HSE predicts that Mn2GeSn (P4/mmm) (remark: not the ground state) has a computed band gap of 0.00 eV.

MACE-MPA-0 (machine-learned potential) predicts that the Ba-Cu-Cd-Al compound Ba2CuCd4Al3 (P-4m2) has a mean atomic volume of 25.9 Å³ per atom.

GGA-PBEsol predicts that the strontium magnesium tin nitride SrMg3SnN4 (Cm) (remark: doubtful) has an average high-frequency dielectric constant of 6.567 and a n_avg (long-wavelength limit, mean over directions) of 2.563.

SevenNet-l3i5 (machine-learned potential) predicts that the potassium thulium selenide KTmSe2 (R-3m) has a bulk modulus B of 37 GPa.

r²SCAN gives the indium gallium antimonide InGaSb2 (P3m1) a formation energy from the elements of -0.20 eV per atom.

HSE predicts that CrGeO3 (Pmma) (FM spin arrangement) has a net magnetization of 0.80 μ_B/atom.

r²SCAN predicts that the Hf-Ti-In compound Hf2Ti2In (Pmmm) ((001) biaxial strain, ε = -1%) has a unit-cell parameter a of 3.175 Å, a unit-cell edge length b of 4.017 Å, a unit-cell edge length c of 15.62 Å, a mass density of 9.460 g/cc, an average distance from each atom to its closest neighbor of 2.966 Å and a minimum first-shell distance around Hf of 2.914 Å.

optPBE-vdW gives Nb5Se3S (Cm) a formation energy from the elements of -0.74 eV per atom.